Simulation summary

* Ga2NAs (space group Pmc21, No. 26), neutral Ga-site vacancy (site 1 of 2), 32-atom cell: r2SCAN meta-GGA D(E) averaged from about 0.4 eV below to about 0.4 eV above EF 0.144 states/eV per atom
* Ir2RhNiAl4 (space group P4mm, No. 99): TM D(E) averaged from about 0.4 eV below to about 0.4 eV above EF 0.326 states/eV per atom
* MnGaGe (space group P4/nmm, No. 129), Rh substitutional on Mn, 1 in 8: SOGGA D(E) averaged from about 0.4 eV below to about 0.4 eV above EF 0.574 states/eV per atom, spin polarization around the Fermi energy -38.91 %, total magnetic moment per cell 11.11 μ_B, largest on-site spin moment 1.837 μ_B
* LaIrNi2 (space group R3m), Ag substituting for Ir, 1 in 8: HSE06 hybrid DFT D(E) averaged from about 0.4 eV below to about 0.4 eV above EF 0.445 states/eV per atom
* Ag5Al7 (space group P2/m, No. 10): HSE06 hybrid DFT D(E) averaged from about 0.4 eV below to about 0.4 eV above EF 0.299 states/eV per atom
* V3S4 (space group P63/m, No. 176): HSE06 hybrid DFT D(E) averaged from about 0.4 eV below to about 0.4 eV above EF 0.248 states/eV per atom
* ZrMo3S7Cl (space group P1, No. 1), far pair: DFT-LDA D(E) averaged from about 0.4 eV below to about 0.4 eV above EF 0.392 states/eV per atom
* Sr2RhNi3Sb4 (space group P-4m2, No. 115), neutral Ni-site vacancy (4-fold site), 30-atom cell: HSE06 hybrid DFT D(E) averaged from about 0.4 eV below to about 0.4 eV above EF 0.446 states/eV per atom
* Heusler MnCo2Si: DFT (PBEsol) D(E) averaged from about 0.4 eV below to about 0.4 eV above EF 0.379 states/eV per atom, largest on-site spin moment 2.914 μ_B; vs experiment: ordered moment 3.57 μB (Heusler, for Mn)
* Ti2Si2MoC5 (space group R3m, No. 160): HSE06 hybrid DFT D(E) averaged from about 0.4 eV below to about 0.4 eV above EF 0.243 states/eV per atom
* La4SbSe3 (space group Pmmm), Cl substituting for Se (site 2 of 2), 1 in 12: r2SCAN+D3(BJ)-ATM D(E) averaged from about 0.4 eV below to about 0.4 eV above EF 0.583 states/eV per atom
* Hf2Pd (space group Fd-3m, No. 227): DFT (PBEsol) D(E) averaged from about 0.4 eV below to about 0.4 eV above EF 1.104 states/eV per atom
* Nb2IrSi2 (space group C2/m, No. 12), Bi substitutional on Si (next to 1 Ir, 7 Nb and 1 Si), 1 in 12: SCAN+rVV10 D(E) averaged from about 0.4 eV below to about 0.4 eV above EF 0.463 states/eV per atom
* MgLa2Y (space group P4mm, No. 99), neutral Y on the La site (next to 8 La and 4 Y), 32-atom cell: r2SCAN-L D(E) averaged from about 0.4 eV below to about 0.4 eV above EF 1.354 states/eV per atom
* Cu3BiSe4 (space group Pmn21, No. 31), Zn substitutional on Cu (site 1 of 2), 1 in 12: r2SCAN meta-GGA D(E) averaged from about 0.4 eV below to about 0.4 eV above EF 0.600 states/eV per atom
* IrPtSi (space group F-43m), neutral Si interstitial, 48-atom cell: DFT-LDA D(E) averaged from about 0.4 eV below to about 0.4 eV above EF 0.241 states/eV per atom
* Ni4AuS8 (space group F-43m, No. 216): HSEsol D(E) averaged from about 0.4 eV below to about 0.4 eV above EF 0.390 states/eV per atom
* Nb8N (space group P42/mnm): DFT-LDA D(E) averaged from about 0.4 eV below to about 0.4 eV above EF 0.904 states/eV per atom
* W3Ti5Si8 (space group Pmm2, No. 25), neutral Si-site vacancy (site 3 of 4), 32-atom cell: HSE06 hybrid DFT D(E) averaged from about 0.4 eV below to about 0.4 eV above EF 0.423 states/eV per atom
* PtAgCuAl3 (space group Pmm2, No. 25), neutral Al-site vacancy (site 1 of 3), 24-atom cell: AM05 D(E) averaged from about 0.4 eV below to about 0.4 eV above EF 0.391 states/eV per atom
* Nb2Mo2CN3 (space group P3m1), V substituting for Nb (site 2 of 2), 12.5% V: optB88-vdW D(E) averaged from about 0.4 eV below to about 0.4 eV above EF 0.446 states/eV per atom
* MgZr6Bi2 (space group P31m, No. 157), neutral Bi-site vacancy, 27-atom cell: HSE06 hybrid DFT D(E) averaged from about 0.4 eV below to about 0.4 eV above EF 0.682 states/eV per atom
* A15 V3Ir, Sn substitutional on Ir, 1 in 8: r2SCAN+SOC D(E) averaged from about 0.4 eV below to about 0.4 eV above EF 0.815 states/eV per atom
* PtPd12Bi3 (space group P4/mmm, No. 123): optB88-vdW D(E) averaged from about 0.4 eV below to about 0.4 eV above EF 0.771 states/eV per atom